1. GeZrO4 (Cmmm, no. 65): DFT-PBEsol (remark: doubtful: it includes the strain energy of another functional's geometry) formation enthalpy -2.5 eV atom⁻¹
2. In6SbBi (P-6m2, no. 187): PET-MAD-S 1.6 (machine-learned potential) (remark: without LO-TO splitting) top zone-centre optical mode 103 cm⁻¹